DFT results

Compound, Symmetry, Case, Theory, Remark, Result
MoW3Se6Te2, Pmm2, -1% uniaxial strain along [001], PBEsol, doubtful, directionally averaged hole effective mass (harmonic mean) 0.589 m0
ferric oxychloride, P2/c, -1.5% uniaxial strain along [100], HSE03, doubtful: it includes the strain energy of another functional's geometry, energy relative to the unstrained structure -4.214 meV atom⁻¹